[r2SCAN+U] Ti₄CaO₈ (No. 2), pair of Ca_Ti and Ti_Ca antisite defects, charge: 0: defect formation energy E_form of a closely spaced antisite pair = 1.83 eV
[r2SCAN] CuNbTe2 (P21/m), Cu and Nb on each other's sites, charge: 0: defect formation energy E_form of a closely spaced antisite pair = 2.29 eV
[r2SCAN] GaRuO4 (P21/c), Ga and Ru on each other's sites, charge: 0: defect formation energy E_form of a closely spaced antisite pair = 0.36 eV
[r2SCAN] LiBC₄N₄ (No. 215), pair of B_Li and Li_B antisite defects, charge: 0: defect formation energy E_form of a closely spaced antisite pair = 5.90 eV
[r2SCAN] Zr2Ni2In (P4/mbm), In and Ni on each other's sites, charge: 0: defect formation energy E_form of a closely spaced antisite pair = 2.10 eV
[r2SCAN] SnNi₂Sc₂ (No. 127), pair of Ni_Sn and Sn_Ni antisite defects, charge: 0: defect formation energy E_form of a closely spaced antisite pair = 1.58 eV
[r2SCAN] NiCu₄Si₂S₇ (No. 1), pair of Cu_Ni and Ni_Cu antisite defects, charge: 0: defect formation energy E_form of a closely spaced antisite pair = 0.16 eV
[r2SCAN] CrP₄ (No. 15), pair of Cr_P and P_Cr antisite defects, charge: 0: defect formation energy E_form of a closely spaced antisite pair = 2.79 eV
[r2SCAN] Zn3As2O6 (Pbam), As and Zn on each other's sites, charge: 0: defect formation energy E_form of a closely spaced antisite pair = 2.62 eV
[r2SCAN] In₂Pt₃ (No. 194), pair of In_Pt and Pt_In antisite defects, charge: 0: defect formation energy E_form of a closely spaced antisite pair = 1.91 eV
[r2SCAN] AlFe (No. 123), pair of Al_Fe and Fe_Al antisite defects, charge: 0: defect formation energy E_form of a closely spaced antisite pair = 1.08 eV
[r2SCAN] FeSc₆Te₂ (No. 189), pair of Fe_Te and Te_Fe antisite defects, charge: 0: defect formation energy E_form of a closely spaced antisite pair = 1.57 eV
[r2SCAN] NiAl3 (Pnma), Al and Ni on each other's sites, charge: 0: defect formation energy E_form of a closely spaced antisite pair = 2.29 eV
[r2SCAN] Zn₃Rh₄Nb₂ (No. 12), pair of Rh_Zn and Zn_Rh antisite defects, charge: 0: defect formation energy E_form of a closely spaced antisite pair = 0.40 eV
[r2SCAN] Sc9Mg3O2 (P-3m1), Mg and Sc on each other's sites, charge: 0: defect formation energy E_form of a closely spaced antisite pair = 0.74 eV
[r2SCAN+rVV10] Mo₃RbTe₃ (No. 176), pair of Rb_Te and Te_Rb antisite defects, charge: 0 (remark: ends as another defect, in which an exchanged atom lies far from the site that it was given): defect formation energy E_form of a closely spaced antisite pair = 4.67 eV